First-principles data

At the r2SCAN meta-GGA level, K4AgAuP2 (C2/m) (C2/m order with 33% unlike pairs) (remark: doubtful: it includes the strain energy of another functional's geometry) shows an energy relative to the C2/m ordering with 100% unlike pairs of 1.385 meV/atom.